Simulation summary

Formula & Space group & Case & Method & Curie-Weiss temperature by the fit to orders [K] \\
\hline
Sr16Co7PdMo8O48 & P-1 & transition: Curie & r²SCAN+U fit to orders & -37 \\